Computed values

compound; space group; case; experimental value; functional; formation energy from the elements [eV per atom]
Fe2NiIr; P4/mmm, no. 123; -; -; r²SCAN; -0.10
Nb8MoSe; C2/m, no. 12; -; -; r2SCAN+rVV10; -0.15
Zr2B2H3; R-3m, no. 166; -; -; GGA-PBE; -0.56
Ta4V5Al3; Amm2, no. 38; -; -; r²SCAN; -0.21
zinc-blende InSb; -; -; formation enthalpy = -30.5 kJ/mol, or -0.158 eV/atom (298.15 K); r²SCAN; -0.25
ordered Hf0.5Zr0.5Ni; Amm2, no. 38; -; -; r²SCAN; -0.48
LaCoN; P63/mmc, no. 194; -; -; r²SCAN; -0.74
Fe2NiPd; P4/mmm, no. 123; -; -; GGA-PBE; -0.04
MnFeO2; P-3m1; -; -; r2SCAN+U+rVV10; -1.62
K2Te; Fm-3m, no. 225; -; -; r2SCAN0; -1.28
BaCO3; P-421m, no. 113; -; BaCO3 (witherite, Pnma): formation enthalpy = -1216.3 kJ/mol (298 K); HSE; -2.26
alpha-TiNBr; -; -; -; HSE06+D3; -1.53
Hf6Pd7Al16; Fm-3m, no. 225; -; -; r²SCAN; -0.75
Mg7Bi5; R-3m, no. 166; -; -; r2SCAN+rVV10; -0.26
Fr4Pd2Br5Cl3; Pmm2; -; -; r2SCAN+rVV10; -1.44
LiHf2N; P63/mmc, no. 194; -; -; r²SCAN; -0.78
Ba3Sc4O9; R-3; -; -; GGA-PBE; -3.22
MnCl3; Fddd; -; -; r2SCAN+U; -1.25
CsGaH4; Pnma, no. 62; -; -; GGA-PBEsol; -0.22
AcNi2Sn2; P21/m, no. 11; no spin; -; r²SCAN; -0.54
AgBiO2; C2/c, no. 15; -; -; r²SCAN; -0.80
MgSiTe3; C2/m, no. 12; -; -; r2SCAN+rVV10; -0.39
KCrCl3; Pnma, no. 62; -; KCrCl3 (phase not stated): formation enthalpy = -203.7 kcal/mol; r2SCAN+rVV10; -1.82
Tm5Re2O12; C2/m, no. 12; -; -; GGA-PBE; -2.95
MnFeCo2P2; Pmn21; -; -; GGA-PBE; -0.59
Sr12Pd7; P-6; -; -; r²SCAN; -0.42
Ca2SBr2; P-3m1, no. 164; -; -; r2SCAN+rVV10; -2.37
Na2BiAs; P21/c, no. 14; -; -; r2SCAN+rVV10; -0.41
VO2F; Cm; -; -; r2SCAN+U+rVV10; -2.37
MgFeInTe4; P3m1, no. 156; -; -; r²SCAN; -0.42
AgHgVO4; Imma; -; -; r2SCAN+U; -1.35
USiB; Pnma, no. 62; -; -; r²SCAN; -0.35